Computed values

Within VASP (HSE06 single points, Freysoldt), threefold vacancy beside Al in polar HfO2 at Δμ(O) = −3 eV is found to have a structural relaxation energy associated with the first electron of 1.19 eV, a correlation energy (U) of 0.234 eV and a binding energy (BE) of 1.28 eV.
Within VASP (PBEsol, Makov-Payne), H on a 4-fold site with a neighboring Ga atom in Y₂O₃ for Δμ(O) = −3 eV is found to have a structural relaxation energy associated with the first electron of 1.33 eV, a photoionization energy of the first trapped electron of 2.07 eV and a correlation energy (U) of -0.472 eV.